Relaxed structures from a DFT study of interstitial Be at the B core of the 30° Shockley partial in BAs (F-43m)

They can include metastable forms and reference structures, such as a clean host or a free molecule. Learned potentials proposed many of the starting structures, and made any amorphous part.

The defect in the dipole's cell (As288B288Be, charge -2), relaxed in r2SCAN:
577
Lattice="18.0959 -16.6167 0.8433 17.1672 16.6167 -0.6945 0 0 13.5337" pbc="T T T"
As 10.551 7.943 -0.265
B 12.526 8.632 -0.169
B 24.26 8.648 -0.201
As 12.543 10.716 -0.152
B 14.571 3.1 -0.051
As 14.524 5.172 -0.11
As 20.399 5.181 -0.085
B 16.48 5.864 -0.087
B 22.337 5.88 -0.128
As 16.464 7.936 -0.102
As 22.32 7.944 -0.14
B 18.419 8.627 -0.096
As 18.428 10.699 -0.075
B 14.522 11.394 -0.09
B 20.38 11.39 -0.092
As 18.511 2.414 -0.013
B 20.445 3.112 -0.037
As 14.57 13.468 -0.023
As 20.413 13.463 -0.039
B 16.542 14.168 0.002
As 16.671 -0.352 0.091
B 12.771 0.322 0.1
B 18.597 0.341 0.073
B 22.653 -2.408 0.225
As 10.843 -0.377 0.159
B 10.922 -2.455 0.262
As 24.706 -5.866 0.38
B 9.046 -5.261 0.421
As 9.02 -3.22 0.413
As 26.682 -3.047 0.404
As 7.092 -5.92 0.508
B 26.674 -5.149 0.468
B 5.192 -2.464 0.613
B 28.694 -2.431 0.692
As 5.267 -0.366 0.741
B 3.363 0.341 0.822
As 28.939 -0.391 0.879
As 34.765 -0.353 0.961
B 32.852 0.344 1.015
As 3.549 2.427 1.004
B 5.552 3.107 1.078
As 5.594 5.183 1.157
B 29.131 3.212 1.28
As 29.141 5.251 1.308
B 7.58 5.848 1.32
As 27.203 2.555 1.418
B 9.562 8.658 1.392
As 9.627 2.342 1.502
As 11.558 5.157 1.498
B 25.256 5.904 1.454
As 13.514 7.939 1.54
As 25.244 7.957 1.458
B 27.29 0.529 1.637
B 11.596 3.074 1.569
B 23.368 3.124 1.596
As 17.471 5.174 1.614
As 23.324 5.192 1.551
B 13.525 5.859 1.56
B 19.416 5.866 1.605
As 19.396 7.934 1.591
B 15.48 8.628 1.584
B 21.342 8.623 1.563
As 15.493 10.703 1.606
As 21.342 10.686 1.581
B 17.456 11.394 1.625
As 25.411 -0.3 1.723
B 21.535 0.349 1.737
As 15.579 2.409 1.664
As 21.439 2.421 1.656
B 17.521 3.104 1.665
As 17.496 13.469 1.683
B 19.453 14.164 1.676
B 17.742 -13.475 1.845
As 13.771 -0.361 1.794
As 19.603 -0.35 1.769
B 15.692 0.338 1.768
As 15.781 -14.176 1.859
As 17.796 -11.402 1.907
B 19.76 -10.714 1.924
B 15.868 -7.941 1.946
As 15.851 -5.875 1.935
B 17.798 -5.184 1.925
As 11.914 -3.141 1.942
As 17.752 -3.114 1.876
B 13.842 -2.434 1.885
B 19.697 -2.422 1.874
B 9.832 0.292 1.855
B 13.919 -10.691 1.955
As 13.921 -8.631 1.975
As 19.778 -8.639 1.951
B 21.744 -7.952 1.994
As 21.737 -5.873 1.977
B 11.95 -5.21 1.988
B 23.701 -5.176 2.037
As 23.669 -3.094 1.967
B 25.628 -2.363 2.01
As 25.692 -8.669 2.141
B 10.031 -7.988 2.072
As 10.023 -5.946 2.075
B 8.058 -2.575 2.149
As 27.671 -5.857 2.209
B 6.115 -5.25 2.224
As 6.121 -3.198 2.267
B 29.656 -5.188 2.371
As 29.69 -3.103 2.426
As 8.058 -0.566 2.447
B 31.714 -2.44 2.517
As 2.372 -0.357 2.491
B 0.457 0.347 2.538
B 6.243 0.323 2.451
As 31.901 -0.363 2.694
Be 29.895 0.347 2.705
As 6.534 2.385 2.776
As 30.055 2.519 2.95
B 28.173 5.919 3.038
B 8.572 3.023 3.096
As 8.574 5.129 3.06
As 26.22 5.258 3.139
As 10.551 7.945 3.118
B 27.476 0.47 3.218
B 26.235 3.223 3.154
B 10.551 5.847 3.153
As 22.322 7.936 3.241
B 12.526 8.634 3.215
B 24.266 8.626 3.176
As 12.541 10.72 3.232
As 12.631 2.396 3.305
As 24.338 2.446 3.297
B 14.579 3.102 3.331
B 20.452 3.107 3.344
As 14.527 5.173 3.272
As 20.403 5.177 3.296
B 16.482 5.865 3.295
B 22.343 5.873 3.253
As 16.465 7.936 3.279
B 18.42 8.627 3.285
As 18.427 10.698 3.306
B 14.519 11.397 3.302
B 20.379 11.388 3.288
As 20.408 13.46 3.341
B 24.401 0.365 3.416
As 18.516 2.412 3.368
As 14.562 13.472 3.364
B 16.537 14.168 3.394
As 18.699 -14.178 3.521
B 20.677 -13.48 3.546
As 10.9 -0.382 3.541
As 16.683 -0.352 3.472
As 22.494 -0.339 3.462
B 12.802 0.326 3.472
B 18.615 0.341 3.453
B 14.836 -13.44 3.579
As 14.884 -11.382 3.631
As 20.732 -11.408 3.616
B 16.833 -10.697 3.61
As 16.845 -8.63 3.634
B 18.798 -7.944 3.639
As 18.784 -5.874 3.627
B 14.87 -5.189 3.628
B 20.738 -5.186 3.649
As 14.827 -3.121 3.581
As 20.694 -3.114 3.592
B 10.939 -2.469 3.641
B 16.763 -2.424 3.556
B 22.642 -2.411 3.615
B 22.71 -10.73 3.681
As 11.004 -8.652 3.747
As 22.73 -8.646 3.703
B 12.946 -7.95 3.682
As 12.93 -5.887 3.672
B 24.704 -7.959 3.799
As 24.705 -5.863 3.766
B 9.058 -5.3 3.788
As 9.046 -3.273 3.781
As 26.677 -3.032 3.814
As 7.096 -5.937 3.885
B 26.677 -5.142 3.856
B 5.183 -2.465 3.991
As 5.235 -0.363 4.116
B 28.704 -2.432 4.15
B 3.343 0.348 4.197
As 34.754 -0.354 4.379
B 32.839 0.345 4.415
As 3.547 2.43 4.387
B 5.558 3.1 4.466
As 5.596 5.18 4.541
As 28.941 -0.393 4.564
B 27.11 0.543 4.734
B 29.133 3.231 4.677
As 29.137 5.264 4.72
B 7.582 5.847 4.705
As 27.205 2.578 4.842
B 9.563 8.656 4.776
As 9.648 2.352 4.884
B 11.608 3.084 4.95
As 11.564 5.162 4.88
As 23.319 5.196 4.942
B 13.529 5.861 4.942
B 25.251 5.912 4.86
As 13.518 7.938 4.921
As 25.242 7.963 4.855
B 21.344 8.625 4.943
As 15.581 2.41 5.047
As 21.431 2.422 5.047
B 17.522 3.104 5.046
B 23.355 3.129 4.989
As 17.472 5.174 4.996
B 19.418 5.867 4.986
As 19.398 7.935 4.972
B 15.484 8.625 4.966
As 15.498 10.699 4.988
As 21.345 10.689 4.96
B 17.46 11.391 5.007
B 21.516 0.349 5.145
As 17.503 13.465 5.064
B 19.46 14.163 5.058
As 15.781 -14.174 5.237
B 17.742 -13.474 5.232
As 8.075 -0.569 5.196
As 13.774 -0.361 5.18
As 19.591 -0.35 5.167
As 25.375 -0.313 5.167
B 9.897 0.303 5.206
B 15.696 0.338 5.15
As 17.795 -11.402 5.292
B 13.919 -10.687 5.344
B 19.759 -10.713 5.31
As 19.777 -8.639 5.336
B 15.868 -7.94 5.332
As 15.85 -5.874 5.322
B 17.796 -5.184 5.31
As 11.919 -3.142 5.33
As 17.749 -3.114 5.263
B 13.845 -2.434 5.267
B 19.693 -2.422 5.262
As 13.921 -8.628 5.364
B 21.743 -7.953 5.379
As 21.734 -5.874 5.362
B 11.951 -5.21 5.372
B 23.697 -5.178 5.423
As 23.659 -3.097 5.358
B 25.619 -2.369 5.422
As 25.693 -8.67 5.525
B 10.03 -7.986 5.462
As 10.024 -5.944 5.463
B 8.077 -2.578 5.476
As 27.671 -5.859 5.597
B 6.12 -5.244 5.598
As 6.131 -3.189 5.638
B 29.66 -5.205 5.765
As 29.696 -3.126 5.847
B 6.311 0.305 5.805
B 31.692 -2.437 5.911
As 2.392 -0.359 5.875
B 0.489 0.347 5.919
As 31.833 -0.343 6.105
B 29.907 0.404 6.245
As 6.557 2.371 6.155
As 30.047 2.482 6.33
As 8.579 5.127 6.442
B 28.168 5.932 6.437
B 8.584 3.018 6.48
As 26.224 5.244 6.54
B 10.555 5.846 6.535
As 10.554 7.942 6.501
B 26.234 3.183 6.577
B 22.336 5.883 6.637
As 22.32 7.946 6.624
B 12.531 8.626 6.598
B 24.26 8.651 6.558
As 12.55 10.707 6.617
As 12.629 2.397 6.69
As 24.327 2.45 6.688
B 14.578 3.101 6.714
B 20.443 3.112 6.729
As 14.528 5.173 6.655
As 20.398 5.182 6.68
B 16.483 5.864 6.678
As 16.467 7.936 6.663
B 18.422 8.627 6.668
As 18.432 10.699 6.689
B 14.525 11.393 6.679
B 20.384 11.391 6.67
As 14.575 13.469 6.743
As 20.42 13.463 6.721
B 12.781 0.326 6.85
B 18.597 0.342 6.841
B 24.418 0.377 6.829
As 18.509 2.414 6.754
B 16.549 14.165 6.771
As 18.711 -14.178 6.903
B 20.685 -13.479 6.931
B 16.758 -2.424 6.942
As 10.868 -0.378 6.92
As 16.67 -0.352 6.861
As 22.503 -0.339 6.862
B 14.839 -13.466 6.963
As 14.876 -11.395 7.017
As 20.736 -11.408 7
B 16.829 -10.707 6.995
As 16.841 -8.636 7.019
B 18.796 -7.947 7.024
As 18.782 -5.876 7.012
B 14.867 -5.187 7.014
B 20.736 -5.187 7.034
As 14.822 -3.119 6.969
As 20.689 -3.113 6.979
B 10.934 -2.457 7.018
B 22.638 -2.412 7.006
B 22.714 -10.731 7.065
As 10.998 -8.639 7.143
As 22.732 -8.647 7.087
B 12.943 -7.945 7.07
As 12.926 -5.883 7.06
B 24.706 -7.957 7.183
As 24.707 -5.86 7.151
B 9.051 -5.263 7.162
B 26.681 -5.137 7.243
As 9.034 -3.222 7.155
As 26.684 -3.025 7.202
As 7.094 -5.917 7.266
B 5.2 -2.463 7.373
B 28.709 -2.376 7.531
As 5.293 -0.367 7.502
B 3.378 0.339 7.57
As 34.778 -0.357 7.737
B 32.871 0.35 7.782
As 3.559 2.422 7.767
B 5.568 3.09 7.847
As 28.863 -0.288 7.914
As 5.601 5.174 7.922
B 29.116 3.196 8.07
As 29.138 5.245 8.098
B 7.585 5.846 8.086
B 25.238 5.944 8.233
As 25.234 7.987 8.23
B 9.567 8.653 8.158
As 9.645 2.349 8.269
As 27.179 2.54 8.271
B 11.603 3.083 8.335
As 11.565 5.161 8.264
As 23.313 5.208 8.323
B 13.53 5.859 8.326
As 13.52 7.934 8.305
B 15.485 8.626 8.349
B 21.343 8.63 8.328
As 21.348 10.694 8.345
As 15.574 2.41 8.433
As 21.423 2.426 8.429
B 17.517 3.105 8.432
B 23.345 3.141 8.374
As 17.47 5.175 8.381
B 19.415 5.869 8.371
As 19.398 7.937 8.357
As 15.5 10.701 8.371
B 17.463 11.393 8.39
As 17.509 13.467 8.448
B 19.468 14.164 8.44
As 8.044 -0.54 8.491
As 19.581 -0.349 8.547
B 15.678 0.339 8.538
B 21.5 0.352 8.526
As 15.801 -14.174 8.62
B 17.756 -13.475 8.612
As 17.746 -3.115 8.647
B 19.688 -2.421 8.646
As 13.749 -0.358 8.57
As 25.383 -0.295 8.551
B 9.866 0.299 8.586
As 17.8 -11.403 8.674
B 13.916 -10.693 8.729
B 19.762 -10.713 8.693
As 13.919 -8.63 8.748
As 19.779 -8.64 8.719
B 15.866 -7.942 8.716
As 15.848 -5.875 8.705
As 21.734 -5.875 8.745
B 17.794 -5.185 8.694
As 11.904 -3.13 8.716
As 23.66 -3.097 8.741
B 13.834 -2.429 8.654
B 10.02 -7.956 8.849
B 21.743 -7.953 8.762
B 11.944 -5.197 8.757
B 23.697 -5.177 8.807
B 25.613 -2.361 8.8
As 25.695 -8.671 8.907
As 10.01 -5.908 8.851
B 8.071 -2.525 8.861
B 27.161 0.579 8.933
As 27.678 -5.863 8.975
B 6.122 -5.235 8.986
As 6.142 -3.181 9.024
B 29.666 -5.202 9.135
As 29.71 -3.121 9.201
B 6.347 0.306 9.226
B 31.715 -2.444 9.284
As 2.408 -0.359 9.254
B 0.489 0.344 9.301
As 31.915 -0.357 9.448
B 30.04 0.35 9.5
As 6.557 2.371 9.544
As 30.088 2.454 9.69
As 8.578 5.128 9.825
B 28.166 5.939 9.809
B 8.577 3.023 9.862
B 26.206 3.299 9.918
As 26.204 5.306 9.909
B 10.554 5.846 9.919
As 10.554 7.942 9.884
B 24.261 8.652 9.947
As 14.525 5.172 10.041
B 22.335 5.887 10.022
As 16.466 7.936 10.047
As 22.32 7.949 10.01
B 12.53 8.626 9.979
As 12.549 10.707 9.995
As 12.62 2.395 10.077
As 18.507 2.415 10.138
As 24.324 2.464 10.06
B 14.571 3.099 10.101
B 20.441 3.114 10.114
As 20.398 5.183 10.065
B 16.481 5.864 10.063
B 18.421 8.628 10.053
As 18.432 10.7 10.073
B 14.524 11.393 10.063
B 20.385 11.392 10.056
As 14.574 13.468 10.129
As 20.424 13.465 10.107
As 16.667 -0.351 10.244
As 22.472 -0.336 10.241
B 12.747 0.324 10.249
B 18.597 0.343 10.226
B 24.359 0.37 10.185
B 16.549 14.165 10.157
As 18.714 -14.181 10.286
B 14.855 -13.465 10.339
B 20.689 -13.485 10.311
B 16.755 -2.422 10.325
As 10.816 -0.376 10.305
As 14.883 -11.395 10.396
As 20.738 -11.411 10.382
B 16.833 -10.706 10.377
B 22.715 -10.733 10.445
As 16.843 -8.636 10.401
B 18.797 -7.947 10.406
As 12.924 -5.878 10.441
As 18.782 -5.876 10.394
B 14.865 -5.185 10.396
B 20.736 -5.187 10.416
As 14.818 -3.117 10.351
As 20.69 -3.115 10.361
B 10.918 -2.447 10.408
B 22.635 -2.408 10.385
As 10.999 -8.631 10.517
As 22.734 -8.648 10.468
B 12.943 -7.94 10.45
As 24.711 -5.861 10.531
B 24.707 -7.959 10.564
B 9.036 -5.222 10.562
B 26.688 -5.144 10.618
As 9.005 -3.166 10.555
As 26.702 -3.036 10.565
As 7.092 -5.912 10.655
B 5.205 -2.461 10.76
B 27.239 0.568 10.759
B 28.743 -2.397 10.878
As 5.322 -0.374 10.887
B 3.402 0.337 10.952
As 34.777 -0.357 11.129
As 29.014 -0.319 11.111
As 3.561 2.422 11.149
B 32.863 0.344 11.172
B 5.562 3.099 11.225
As 5.599 5.178 11.305
B 29.141 3.198 11.41
As 27.22 2.521 11.483
As 29.147 5.244 11.461
B 7.583 5.845 11.469
B 9.564 8.652 11.541
As 9.623 2.343 11.649
As 11.559 5.158 11.65
B 25.242 5.938 11.624
As 25.236 7.983 11.625
B 11.59 3.077 11.72
B 23.347 3.139 11.749
As 23.315 5.206 11.707
B 13.525 5.859 11.711
As 13.516 7.937 11.69
As 19.396 7.936 11.742
B 15.483 8.625 11.733
B 21.341 8.629 11.714
As 21.344 10.692 11.732
As 25.532 -0.281 11.792
As 15.574 2.41 11.816
As 21.426 2.426 11.812
B 17.517 3.105 11.817
As 17.469 5.175 11.765
B 19.414 5.869 11.756
As 15.498 10.699 11.755
B 17.461 11.392 11.774
As 17.507 13.466 11.833
B 19.466 14.164 11.824
As 13.749 -0.358 11.949
As 19.584 -0.349 11.936
B 15.678 0.339 11.92
B 21.503 0.352 11.91
As 15.798 -14.178 12.006
B 17.754 -13.477 11.996
As 17.748 -3.115 12.029
B 13.832 -2.429 12.037
B 19.69 -2.421 12.029
B 9.79 0.294 11.971
As 17.8 -11.404 12.058
B 13.921 -10.691 12.104
B 19.763 -10.714 12.075
As 13.922 -8.63 12.126
As 19.78 -8.639 12.101
B 21.746 -7.952 12.143
B 15.868 -7.941 12.097
As 15.849 -5.875 12.087
As 21.74 -5.871 12.126
B 11.943 -5.197 12.14
B 17.795 -5.185 12.076
As 11.902 -3.129 12.096
As 23.677 -3.085 12.112
B 10.021 -7.958 12.226
As 10.009 -5.909 12.228
B 23.705 -5.171 12.185
B 25.642 -2.353 12.153
As 25.694 -8.672 12.29
B 8.051 -2.522 12.295
As 27.674 -5.866 12.358
B 6.117 -5.239 12.375
As 6.131 -3.186 12.416
B 29.662 -5.21 12.512
As 29.703 -3.138 12.572
As 2.413 -0.358 12.632
B 6.264 0.322 12.607
B 31.698 -2.444 12.669
As 8.076 -0.533 12.689
B 0.5 0.345 12.681
As 31.851 -0.35 12.834
B 29.93 0.366 12.819
As 6.534 2.38 12.927
As 30.049 2.453 13.067
B 8.567 3.018 13.246
As 8.573 5.125 13.211
B 28.175 5.925 13.175
B 26.257 3.156 13.251
As 26.237 5.225 13.268
B 10.55 5.845 13.304
As 24.346 2.449 13.423
B 24.488 0.384 13.5
As 12.621 2.392 13.458
As 22.546 -0.337 13.589
As 18.712 -14.18 13.671
B 14.835 -13.474 13.721
B 20.686 -13.484 13.694
As 14.822 -3.119 13.731
As 20.699 -3.11 13.74
B 16.758 -2.424 13.707
As 14.876 -11.4 13.778
As 20.736 -11.411 13.765
B 16.829 -10.709 13.759
B 22.712 -10.731 13.828
As 16.842 -8.637 13.783
B 12.944 -7.947 13.829
B 18.798 -7.947 13.788
As 12.926 -5.884 13.82
As 18.785 -5.874 13.776
B 14.867 -5.188 13.777
B 20.742 -5.184 13.797
As 11 -8.644 13.889
As 22.732 -8.648 13.851
B 24.703 -7.961 13.947
